Simulation summary

Calculations on orthorhombic InAl<sub>2</sub>P<sub>2</sub>As (space group Imm2) with PET-OMat-S+D3(BJ) (machine-learned potential) yield an elastic Debye temperature θ<sub>D</sub> of 374.8 K.